* La2YSc (R3m), (11-20) surface, 3.5 Å film: hybrid DFT (HSE06) density of states within about 0.2 eV of the Fermi level 1.582 states/eV per atom
* monoclinic InCuSrSe₃ (#11): hybrid DFT (HSE06) lattice constant a 8.440 Å, lattice constant b 4.090 Å, lattice constant c 8.832 Å, density 5.648 g/cm³, mean distance to the nearest neighbour 2.668 Å, β of the conventional cell 104.1 °
* CeRuSiH (P4/nmm), neutral H vacancy, 32-atom cell, from the pure elements: N12 (remark: doubtful: it includes the strain energy of another functional's geometry) formation energy 0.57 eV
* Nb2W2Mo3 (C2/m): PET-MAD-S 1.6 (machine-learned potential) formation energy -0.05 eV per atom
* orthorhombic SnAu₂SrS₄ (#23): DFT (r2SCAN) elastic Debye temperature 119.3 K
* Mo3VS3Te5 (P1), neutral S interstitial, 24-atom cell: hybrid DFT (HSE06) (remark: doubtful: the cells may differ in a second way, such as a distortion that only some of them made, so their differences needn't come from the stated change) density of states within about 0.4 eV of the Fermi level 0.208 states/eV per atom
* Pb5SSe2Te2 (Immm): WC calculated smallest direct gap 0.356 eV
* rhombohedral Al₇P₄As₂Sb (#160), neutral P vacancy (site 3 of 4), 56-atom supercell: DFT (r2SCAN) (remark: doubtful) net spin moment of the cell 0.333 μB, largest spin moment on one atom 0.032 μB
* Mg3Ir2RhGa3 (P-62m), (10-10) surface, 6.3 Å film: DFT-LDA work function 4.20 eV
* Sn5Ge3O8 (Pmm2), sheet, 2 layers: DFT-LDA (remark: doubtful) ionization potential 4.55 eV
* orthorhombic ruthenium monoboride (RuB) (#71), (100) surface, d_slab = 8.7 Å: r2SCAN+SOC (remark: doubtful: it includes the strain energy of another functional's geometry) surface energy 2.70 J/m²
* rhombohedral YLaAsSb (#160), neutral Y antisite on the La site, 28-atom supercell: DFT (PBEsol) density of states within about 0.4 eV of the Fermi level 0.189 states/eV per atom